- Al$_2$AsBP$_2$ (P3m1): HSE crystallographic density D$_x$ 3.068 g/cm3, average distance from each atom to its closest neighbor 2.187 angstrom, cell length a 3.684 angstrom, unit-cell parameter c 18.57 angstrom, ⟨d$_{NN}$⟩ (B site, 4-fold coordination) 2.170 angstrom